When a neutral Ga-on-Zn antisite defect (site 1 of 3) in Ga3Zn4Sr2Ge (space group C222, orthorhombic) (relative to the pure elements, supercell of 30 atoms) is calculated with r2SCAN+D3(BJ), the defect formation enthalpy ΔH_f is -0.39 eV. We ran HISS on Mo3Ti3Ge2Si (space group P31m, trigonal) and found that its mean density of states in a window of roughly ±0.4 eV centred on E_F is 0.494 states/eV per atom. When Bi replacing Pb (site 3 of 4) in SnPb4Se2Te3 (space group Fmm2, orthorhombic) (substituted fraction x = 1/12) is calculated with GAM (remark: doubtful), the substitution energy E_sub is 1.11 eV. When K5HBr4 (space group I4/mmm, tetragonal) is calculated with BEEF-vdW, the electron effective mass m* is 0.46 mₑ. When a CoNb5(100) slab (space group Cmmm, orthorhombic) (slab thickness = 9.1 Å) is calculated with DFT (PBEsol), the work function is 4.49 eV. We ran vdW-DF-C09 on MoTa8 (space group I4/mmm, tetragonal) and found that its calculated electronic band gap is 0.00 eV. We ran HSE06 hybrid DFT on a neutral Si vacancy (next to 3 Rh, 1 Si and 5 Y) in Y3RhSi3 (space group P-1) (28-atom cell) and found that its mean density of states in a window of roughly ±0.4 eV centred on E_F is 0.456 states/eV per atom. We ran r2SCAN meta-GGA on a Zn2MnN3(100) slab (space group Cmc2_1, orthorhombic) (slab thickness = 9.4 Å) (remark: not the ground state) and found that its net magnetic moment μ is 0.33 μB per atom. We ran HISS on a Ni3Fr2S4(110) slab (space group Fmmm, orthorhombic) (slab thickness = 10.1 Å) and found that its calculated electronic band gap is 0.98 eV. When a Zn2BaSb2(11-20) slab (space group P-3m1, trigonal) (slab thickness = 4.5 Å) is calculated with optB88-vdW (remark: doubtful: it includes the strain energy of another functional's geometry), the specific surface energy is 0.54 J/m2. We ran PET-MAD-S 1.6 (machine-learned potential) on MgHgTe2 (space group Pmn21) and found that its average volume per atom is 34.6 Å³/atom. We ran WC on Pd replacing Ta in TaLaO4 (space group Cmc2_1, orthorhombic) (25% Pd substitution) (remark: doubtful: the cells may be in different spin or electronic states, so their differences needn't come from the stated change) and found that its calculated maximum gap around the Fermi energy is 1.150 eV and its calculated E_LUMO − E_HOMO is 0.250 eV.